SevenNet-0 (machine-learned potential) run on Al₂GeSe (I4̄2d), +1% biaxial strain in the (001) plane finished: energy relative to the unstrained cell = 0.884 meV/atom, mean in-plane stress, positive in tension = 0.595 GPa
DFT (r2SCAN) run on Fr₂AgAsCl₆ (Fm3̄m), +2.4% biaxial strain in the (001) plane, other dimensions held finished: energy relative to the unstrained cell = 6.228 meV/atom, mean in-plane stress, positive in tension = 1.305 GPa
PET-OMAD-S+D3(BJ) (machine-learned potential) run on TiGeO₄ (I4̄m2), +2.4% biaxial strain in the (001) plane, other dimensions held finished: energy relative to the unstrained cell = 16.90 meV/atom, mean in-plane stress, positive in tension = 9.694 GPa
DFT (r2SCAN) run on Cr₃Ge (Pm3̄n), -3% biaxial strain in the (001) plane (remark: doubtful) finished: energy relative to the unstrained cell = 38.60 meV/atom
DFT-PBEsol run on BaPdO₃ (P6₃mc), +2.4% uniaxial strain along [11-20], other dimensions held finished: energy relative to the unstrained cell = 2.927 meV/atom, uniaxial stress, positive in tension = 2.541 GPa
DFT-PBEsol run on Ruddlesden-Popper Sr2TiO4 (I4/mmm), +2.25% shear strain between [001] and [110] finished: energy relative to the unstrained cell = 1.491 meV/atom, shear stress = 1.580 GPa
r2SCAN+D4 run on wurtzite ZnO (P63mc), +2.4% biaxial strain in the (10-10) plane finished: energy relative to the unstrained cell = 8.225 meV/atom, mean in-plane stress, positive in tension = 4.833 GPa
Stillinger-Weber (force field) run on Hg5SSeTe3 (R3m), +2% uniaxial strain along [0001] finished: energy relative to the unstrained cell = 2.003 meV/atom, uniaxial stress, positive in tension = 1.053 GPa
DFT (LDA) run on AuTlBr₄ (C2/m), -0.75% biaxial strain in the (010) plane finished: energy relative to the unstrained cell = 0.395 meV/atom, mean in-plane stress, positive in tension = -0.293 GPa
vdW-DF-C09 run on rhombohedral Bi₂Te₃ (R3̄m), -3.6% uniaxial strain along [1-100] finished: energy relative to the unstrained cell = 6.887 meV/atom, uniaxial stress, positive in tension = -1.743 GPa
DFT-PBEsol run on AlB₇N₈ (P3m1), -1% biaxial strain in the (0001) plane finished: energy relative to the unstrained cell = 3.798 meV/atom, mean in-plane stress, positive in tension = -9.594 GPa
PET-OMat-S (machine-learned potential) run on ordered In₀.₅Ga₀.₅BN₂ (I4̄2m), -1.6% uniaxial strain along [001] finished: energy relative to the unstrained cell = 2.557 meV/atom, uniaxial stress, positive in tension = -5.189 GPa